First-principles data

Formula  Space group  Method  Remark  Formation enthalpy [eV per atom]
intermetallic Pt2CuAl3  No. 164  DFT-LDA  -  -0.76
CsPdI3 (cesium palladium iodide)  No. 12  HSE06 hybrid DFT  -  -1.02
La2Y2TeSe3At4  No. 8  rVV10  -  -1.59
Au3Cu2  C2/m  r2SCAN+SOC  -  -0.04
TaRuCu  I4mm  r2SCAN-L  -  -0.17
PbFe2S4  I4/m  SevenNet-l3i5 (machine-learned potential)  doubtful: it relaxed to a cell whose proportions differ from the given one's by over 8%  -0.35
intermetallic Mg4IrRhSn2  No. 187  MS-PBEl  -  -0.46
Ga2Al2N3As  Pm  DFT-LDA  doubtful: it includes the strain energy of another functional's geometry  -0.77
PSeCl  No. 156  DFT-LDA  -  -0.33
ScSnO2 (scandium tin oxide)  No. 166  HSE06 hybrid DFT  doubtful: it includes the strain energy of another functional's geometry  -2.52
ErSF  No. 129  GGA-PBEsol  not the ground state  -2.86
Na6OS2  No. 164  SevenNet-l3i5+D3(BJ) (machine-learned potential)  -  -1.19
In4N3P  No. 121  GGA-PBEsol  -  0.02
Ba2Sc2Ag2Te5Se  Amm2  r2SCAN+D3(BJ)-ATM  -  -1.41
As2OS2  No. 36  MACE-MPA-0+D3(BJ) (machine-learned potential)  -  -0.48
MoPt2Se4Te2  P-3m1  rVV10  -  -0.28
Y4Te3SeS3  C2  DFT-LDA  doubtful: it includes the strain energy of another functional's geometry  -1.75
K3Ga3SeS2Te3  No. 1  DFT-LDA  -  -0.81
Au3C  R-3m  MACE-MPA-0 (machine-learned potential)  -  0.83
TaNbW2C2 (tantalum niobium tungsten carbide)  No. 156  LDA+SOC  doubtful: it includes the strain energy of another functional's geometry  -0.33
intermetallic RbK4AuBi2  No. 166  MS1  -  -0.43
BaSrPt2Ga2Sn4  No. 38  rSCAN  doubtful: it includes the strain energy of another functional's geometry  -0.70
CdSnTeO6  No. 149  GGA-PBEsol  -  -1.31
CsKLi2ZrS4  No. 3  WC  doubtful: it includes the strain energy of another functional's geometry  -1.41
Ba2SrS3 (barium strontium sulfide)  No. 164  WC  doubtful: it includes the strain energy of another functional's geometry  -2.15
HfMoSe3Te  No. 156  r2SCAN+rVV10  -  -0.81
Tl2ZrBr5I  No. 107  HSE06 hybrid DFT  -  -1.33
ZnGe4O9  No. 5  MACE-MPA-0 (machine-learned potential)  -  -1.66
V6GeSi  No. 200  r2SCAN meta-GGA  -  -0.45
intermetallic WMoRh2  No. 25  MACE-MPA-0 (machine-learned potential)  -  -0.19
intermetallic Y3IrZn2Al3  No. 189  PET-OMat-S (machine-learned potential)  -  -0.65
HfZrPd2Cu2Al2  No. 115  GGA-PBEsol  -  -0.60